Simulation summary

orthorhombic titanium silicide (TiSi2) (Fddd), O diffusing interstitially, highest-energy TS for 3D migration, O coordination: 3 Si + 1 Ti by r2SCAN meta-GGA → energy ħω of the lower of the two O modes transverse to the diffusion path (frozen lattice) 40 meV, vibrational quantum of O for the higher of two modes orthogonal to the reaction coordinate (rigid host) 72 meV